| compound | symmetry | system | theory | remark | result |
|---|---|---|---|---|---|
| zinc-blende gallium arsenide | F-43m | tantalum interstitial defect (Ta(i)), in its lowest form at each charge | r²SCAN | - | P_min (q = 0), lowest principal value of the elastic dipole tensor P_ij (P > 0 for expansion) 4.7 eV; P_2 (q = 0), elastic dipole tensor eigenvalue with P_1 ≤ P_2 ≤ P_3 (positive for expansion) 4.7 eV; largest principal value of the elastic dipole tensor in charge state 0 (positive for lattice expansion) 9.2 eV |
| bare C54-TiSi2(001) | - | Ti atom (bonded to 4 N, and to 2 Si of the surface) of intact adsorbed Ti(NMe2)4, coverage 0.64 per nm² | PBEsol ΔSCF on r2SCAN+rVV10 geometries | not checked against measurements; the thin slab distorts; the surface is metastable, as it has a lower form; partly dissociated, with a bond stretched by over 18%; less sure for a transition metal in a compound | core-level Ti 2p3/2 binding-energy shift (relative to Ti bonded to 4 N in gaseous Ti(NMe2)4, after adding the adsorbate-free surface's work function) -1.53 eV |